compound, symmetry, system, theory, remark, E_surf [J m-2], measured
HfZr, P-6m2, "(11-20) surface, 4.8 Å film", PBE, doubtful: it includes the strain energy of another functional's geometry, 1.7, -
Ga3AlSb4, P3m1, "(11-20) surface, 4.3 Å film", PBEsol, -, 0.5, -
tetragonal Al2 Co1, "I4/mmm, no. 139", "(001) facet, 16.6 Å film", WC, doubtful: it includes the strain energy of another functional's geometry, 1.8, -
cubic Mo1 Ti1, "Pm-3m, no. 221", "(110) facet, 6.6 Å film", PET-OMat-S (machine-learned potential), -, 1.9, -
alpha-elemental gallium, -, "(010) facet, 11.6 Å film", PBE+rVV10L, doubtful: it includes the strain energy of another functional's geometry, 1.0, Ga (Cmce): mean surface energy = 0.767 J/m² (283 to 293 K)
hexagonal titanium monosulphide, "P-6m2, no. 187", "(11-20) facet, 6.5 Å film", optB88-vdW, doubtful: it includes the strain energy of another functional's geometry, 1.8, -
tetragonal Ge1 Sb1 Zr1, "P4/nmm, no. 129", "(100) facet, 3.8 Å film", PBEsol, -, 1.4, -
monoclinic Al1 In1 O3, "C2/m, no. 12", "(001) facet, 11.7 Å film", PBE, -, 1.4, -
HfZrCN, Pmn21, "(100) surface, 6.4 Å film", PBE, -, 2.6, -
GeSiO4, Pmn21, "(100) surface, 8.3 Å film", PBEsol, -, 2.3, -
wurtzite CdS, P63mc, "(10-10) surface, 7.2 Å film", PBE, doubtful: it includes the strain energy of another functional's geometry, 0.3, -
hexagonal Li5 Mg1, "P-6m2, no. 187", "(11-20) facet, 7.7 Å film", MEAM (force field), -, 0.5, -
NiAs-type chromium(II) telluride, -, "(10-10) facet, 14.3 Å film", PBE, -, 0.4, -
alpha-cristobalite SiO2, P41212, "(110) surface, 10.5 Å film", non-SCC DFTB (tight binding), -, 3.8, SiO2 (phase not stated): mean surface energy = 0.3 J/m²
η-AuSn₄, "Ccce, no. 68", "(110) facet, 5.8 Å film", PBE, -, 0.3, -
bcc elemental potassium, -, "(001) facet, 5.2 Å film", PBEsol, -, 0.1, K (Im-3m): mean surface energy = 0.12 J/m²
orthorhombic Ag1 Au2 Pt3, "Amm2, no. 38", "(010) facet, 8.3 Å film", r²SCAN+D3(BJ), doubtful: it includes the strain energy of another functional's geometry, 2.0, -
trigonal titanium monoaluminide, "P-3m1, no. 164", "(10-10) facet, 10.2 Å film", WC, doubtful: it includes the strain energy of another functional's geometry, 1.6, -
In3Al2P3As2, R3m, "(11-20) surface, 8.2 Å film", r²SCAN+D4, doubtful: it includes the strain energy of another functional's geometry, 0.8, -
orthorhombic Si4 Ti1 Zr1, "Amm2, no. 38", "(010) facet, 7.2 Å film", LDA, doubtful: it includes the strain energy of another functional's geometry, 2.3, -
trigonal C1 Hf1 Mo1, "P3m1, no. 156", "(11-20) facet, 7.8 Å film", MACE-MPA-0 (machine-learned potential), -, 2.5, -
monoclinic HfO2, P21/c, "(010) surface, 5.2 Å film", PBEsol, -, 2.7, -
Nb3V, Pmma, "(100) surface, 4.8 Å film", r2SCAN, doubtful: it includes the strain energy of another functional's geometry, 2.3, -
LiPd, P-6m2, "(11-20) surface, 9.6 Å film", r2SCAN, doubtful: it includes the strain energy of another functional's geometry, 1.2, -